Computed values

BSi2As (I-42d, tetragonal); vdW-DF2; ΔH_f 0.00 eV atom⁻¹
AlGaY2 (P4/mmm, tetragonal); rSCAN; ΔH_f -0.57 eV atom⁻¹
In2Ba3As4 (C2/m, monoclinic); r2SCAN; ΔH_f -1.05 eV atom⁻¹
B8P5Sb3 (Pm, monoclinic); PET-OMAD-S (machine-learned potential); ΔH_f -0.03 eV atom⁻¹
Hf3Mg2 (R-3m); MACE-MPA-0 (machine-learned potential); ΔH_f 0.19 eV atom⁻¹
Cu2LiTlBr4 (I222, orthorhombic); r2SCAN; ΔH_f -0.93 eV atom⁻¹
CdPb4STe4 (R-3m, rhombohedral); r2SCAN; ΔH_f -0.51 eV atom⁻¹
SnGe4C (I-4m2, tetragonal); PBEsol; ΔH_f 0.50 eV atom⁻¹
Pd3Zr2Mg (P4/mmm, tetragonal); PBEsol; ΔH_f -0.65 eV atom⁻¹
Al4AsSb3 (I-42m, tetragonal); HSE06; ΔH_f -0.36 eV atom⁻¹
InGa3P2Bi2 (Amm2, orthorhombic); optB86b-vdW (remark: doubtful: it includes the strain energy of another functional's geometry); ΔH_f -0.03 eV atom⁻¹
Nb5VN6 (R32, rhombohedral); PBEsol; ΔH_f -1.31 eV atom⁻¹